Calculated properties

| Crystal | Symmetry | System | Functional | Remark | Result | measured |
|---|---|---|---|---|---|---|
| hexagonal TiRuAl2 | P-6m2 | - | GGA-PBEsol | without LO-TO splitting | top zone-centre optical mode 359 1/cm | - |
| monoclinic F | C2/m | at 1.5 GPa | r²SCAN+D3(BJ) | doubtful | longest F–neighbour distance in the first coordination sphere 1.398 angstrom; change in cell volume -12.30 % | - |
| HgSnAs2 | I-42d | - | PET-OMat-S (machine-learned potential) | - | bulk modulus B_0 46 GPa | - |
| orthorhombic Ag4BrCl3 | Amm2 | - | GGA-PBEsol | without LO-TO splitting | top zone-centre optical mode 213 1/cm | - |
| tetragonal Rh2CuAl | P4mm | - | GGA-PBEsol | - | direction-averaged ρλ 8.343 10⁻¹⁶ Ω m²; (ρλ)_ab 6.125 10⁻¹⁶ Ω m²; product of resistivity and electron mean free path along the c direction 30.27 10⁻¹⁶ Ω m²; Voigt-Reuss-Hill Poisson ratio ν_VRH 0.334; polycrystalline longitudinal elastic wave velocity v_l 5.724 km s⁻¹; transverse wave speed c_T in a polycrystalline solid 2.861 km s⁻¹ | - |
| stannite Cu2HgGeS4 | - | +1% biaxial strain in the (110) plane, other dimensions held | PBE0 | - | calculated energy band gap 1.72 eV | unstrained Cu2HgGeS4 (high-temperature orthorhombic, Pmn21): band gap 1.6 eV |
| monoclinic CuCo3Pt2 | P2/m | - | AM05 | - | net magnetization 0.97 μ_B/atom | - |
| trigonal Ge5Si | P3m1 | -0.8% uniaxial strain along [0001] | r²SCAN-L | - | calculated smallest valence-to-conduction band gap at the same k-point 0.500 eV | - |
| hexagonal LaScZn4 | P6/mmm | - | SOGGA11 | without LO-TO splitting | top zone-centre optical mode 269 1/cm | - |
| tetragonal LiLa2AuO2Se2 | P-4m2 | - | GGA-PBEsol | - | hole effective mass (harmonic mean over directions) 0.455 m_e; modulus of rigidity (Hill average) 34.15 GPa; E_Hill 88.94 GPa; elastic constant C11 147.0 GPa; elastic constant C12 51.06 GPa | - |
| tetragonal ScGaAl2N4 | P-42m | +1.5% biaxial strain in the (001) plane, other dimensions held | SCAN+rVV10 | - | calculated smallest valence-to-conduction band gap at the same k-point 3.621 eV | - |
| tetragonal Ag4I3Br | I-42m | - | r²SCAN+D3(BJ) | - | calculated smallest valence-to-conduction band gap at the same k-point 1.730 eV | - |
| PbSnS2 | R-3m | - | GGA-PBEsol | - | atomic volume 24.7 Å^3/atom | - |
| cubic Nb2MoAu | Fm-3m | - | r²SCAN | - | atomic volume 17.3 Å^3/atom | - |
| VFeSb | P63/mmc | - | OFR2 | - | density of states N(E) averaged over approximately E_F ± 0.2 eV 1.072 states/eV per atom | - |
| PtNiCuAl3 | P4mm | - | r²SCAN+rVV10 | - | density of states N(E) averaged over approximately E_F ± 0.2 eV 0.284 states/eV per atom; unscreened plasma energy averaged over polarisation directions 6.319 eV; in-plane Drude plasma frequency 6.848 eV; direction-averaged ρλ 10.80 10⁻¹⁶ Ω m²; (ρλ)_ab 9.487 10⁻¹⁶ Ω m²; product of resistivity and electron mean free path along the c direction 14.96 10⁻¹⁶ Ω m² | - |